Simulation summary

Sc4GeAsTe2 [P2/m], Sb substituting for As, 1 in 4; DFT (LDA) (remark: doubtful: it includes the strain energy of another functional's geometry); substitution energy 1.09 eV
Zr2ScAs [#63], antimony-for-arsenic substitution (Sb(As)), 1 in 6; DFT-HSE06 (remark: doubtful: it includes the strain energy of another functional's geometry); substitution energy 1.16 eV
InScS3 [#9], chlorine-for-sulfur substitution (Cl(S)) (next to 2 In and 1 Sc), 1 in 18; GAM (remark: doubtful: it includes the strain energy of another functional's geometry); substitution energy 0.27 eV
Ir12VHf3 [#123], palladium-for-iridium substitution (Pd(Ir)) (site 2 of 5), 1 in 24; DFT-PBEsol; substitution energy 0.49 eV
wurtzite GaP [#186], lithium-for-gallium substitution (Li(Ga)), 1 in 18; DFT-PBEsol (remark: doubtful: it includes the strain energy of another functional's geometry); substitution energy 1.74 eV
Pd14NbSc [#123], cadmium-for-palladium substitution (Cd(Pd)) (site 2 of 5), 1 in 28; PET-OMat-S (machine-learned potential); substitution energy -1.14 eV
L11 CuPt, lead-for-copper substitution (Pb(Cu)), 1 in 16; DFT-HSE06 (remark: doubtful: it includes the strain energy of another functional's geometry); substitution energy 0.46 eV
Pd3Ti2 [#12], indium-for-titanium substitution (In(Ti)), 1 in 12; DFT-r2SCAN (remark: doubtful: it includes the strain energy of another functional's geometry); substitution energy 0.04 eV